{"formula": "FeMnNi6", "sg": "P4/mmm", "xc": "PBE+rVV10L", "density of states N(E) averaged over approximately EF ± 0.4 eV [states/eV per atom]": 0.824, "spin polarisation near the Fermi level [%]": -21.59, "highest spin magnetic moment among all atomic sites [μ_B]": 3.227}
{"formula": "N2TaV", "sg": "Cm", "xc": "WC", "remark": "doubtful", "density of states N(E) averaged over approximately EF ± 0.4 eV [states/eV per atom]": 0.243}
{"formula": "Hf2MoN6Ti3", "sg": "Cm", "xc": "PBE", "density of states N(E) averaged over approximately EF ± 0.4 eV [states/eV per atom]": 0.407}
{"formula": "hexagonal close-packed strontium", "xc": "LDA", "density of states N(E) averaged over approximately EF ± 0.4 eV [states/eV per atom]": 1.078}
{"formula": "MoVS4", "sg": "P-6m2", "case": "Fe substituting for V, 1 in 4", "xc": "LDA", "density of states N(E) averaged over approximately EF ± 0.4 eV [states/eV per atom]": 0.161, "cell spin magnetic moment [μ_B]": 0.004, "highest spin magnetic moment among all atomic sites [μ_B]": 0.001}
{"formula": "HfTaNbC3", "sg": "I4mm", "case": "B substituting for C (next to 4 Hf, 1 Nb and 1 Ta), 16.7% B", "xc": "PBE", "density of states N(E) averaged over approximately EF ± 0.4 eV [states/eV per atom]": 0.319}
{"formula": "Mo2ReS8W", "sg": "Pmm2", "case": "neutral molybdenum vacancy (VMo) (site 1 of 2), 24-atom simulation cell", "xc": "PBE+D3(BJ)", "remark": "doubtful", "density of states N(E) averaged over approximately EF ± 0.4 eV [states/eV per atom]": 0.560}
{"formula": "Li7Sn2", "sg": "Cmmm", "case": "cadmium on the tin site (CdSn) (next to 14 Li), substitution level 1/8", "xc": "PBEsol", "density of states N(E) averaged over approximately EF ± 0.4 eV [states/eV per atom]": 0.245}
{"formula": "LiAgSnSb2", "sg": "P-4m2", "xc": "PBE", "density of states N(E) averaged over approximately EF ± 0.4 eV [states/eV per atom]": 0.212}
{"formula": "1H-AlCaSi", "case": "germanium on the silicon site (GeSi), substitution level 1/8", "xc": "PBEsol", "density of states N(E) averaged over approximately EF ± 0.4 eV [states/eV per atom]": 0.356}
{"formula": "Fe3Sn", "sg": "P63/mmc", "case": "germanium on the tin site (GeSn), substitution level 1/6", "xc": "PBEsol", "density of states N(E) averaged over approximately EF ± 0.4 eV [states/eV per atom]": 0.771, "spin polarisation near the Fermi level [%]": -24.48, "cell spin magnetic moment [μ_B]": 38.85, "highest spin magnetic moment among all atomic sites [μ_B]": 2.188}
{"formula": "CNNbW", "sg": "Pmm2", "case": "neutral carbon vacancy (VC), 32-atom simulation cell", "xc": "PBEsol", "density of states N(E) averaged over approximately EF ± 0.4 eV [states/eV per atom]": 0.226}
{"formula": "Mg2Y Laves phase", "xc": "PBEsol", "density of states N(E) averaged over approximately EF ± 0.4 eV [states/eV per atom]": 1.103}
{"formula": "SnPt3S2Se6", "sg": "P3m1", "xc": "r2SCAN+D3(BJ)", "density of states N(E) averaged over approximately EF ± 0.4 eV [states/eV per atom]": 0.116}
{"formula": "cubic ReO3", "sg": "Pm-3m", "case": "neutral Re vacancy, 32-atom cell", "xc": "LDA", "remark": "doubtful", "density of states N(E) averaged over approximately EF ± 0.4 eV [states/eV per atom]": 0.302}
{"formula": "ordered Mg0.5Zn0.5Ag3", "sg": "P4/mmm", "case": "neutral silver vacancy (VAg) (next to 8 Ag and 4 Zn), 32-atom simulation cell", "xc": "LDA", "density of states N(E) averaged over approximately EF ± 0.4 eV [states/eV per atom]": 0.289}
{"formula": "HfMoN5Ti2Zr", "sg": "Cm", "xc": "r2SCAN+SOC", "density of states N(E) averaged over approximately EF ± 0.4 eV [states/eV per atom]": 0.376}
{"formula": "CNZr2", "sg": "R-3m", "case": "boron on the carbon site (BC), 25% B doping", "xc": "r2SCAN", "density of states N(E) averaged over approximately EF ± 0.4 eV [states/eV per atom]": 0.228}
{"formula": "Se4SnW", "sg": "P-6m2", "case": "niobium on the tungsten site (NbW), substitution level 1/4", "xc": "rev-vdW-DF2", "density of states N(E) averaged over approximately EF ± 0.4 eV [states/eV per atom]": 0.371}
{"formula": "CHfN2Zr2", "sg": "P-3m1", "case": "silicon on the carbon site (SiC), substitution level 1/4", "xc": "r2SCAN", "density of states N(E) averaged over approximately EF ± 0.4 eV [states/eV per atom]": 0.287}
{"formula": "N2TaW", "sg": "Pmm2", "xc": "PBEsol", "density of states N(E) averaged over approximately EF ± 0.4 eV [states/eV per atom]": 0.375}
{"formula": "MoN3TaW", "sg": "Pmn21", "case": "neutral molybdenum vacancy (VMo), 24-atom simulation cell", "xc": "LAK", "density of states N(E) averaged over approximately EF ± 0.4 eV [states/eV per atom]": 0.209}
{"formula": "CN5Ti6", "sg": "P-1", "case": "selenium on the nitrogen site (SeN) (site 1 of 3), substitution level 1/10", "xc": "r2SCAN", "density of states N(E) averaged over approximately EF ± 0.4 eV [states/eV per atom]": 0.402}
{"formula": "Co3Fe8Mn4Ni", "sg": "I4mm", "xc": "r2SCAN", "density of states N(E) averaged over approximately EF ± 0.4 eV [states/eV per atom]": 0.627, "spin polarisation near the Fermi level [%]": -51.05, "highest spin magnetic moment among all atomic sites [μ_B]": 3.404, "enthalpy of mixing ΔH_mix from the P4mm end members MnFe2Co and MnFe2Ni [meV/atom]": -5.272}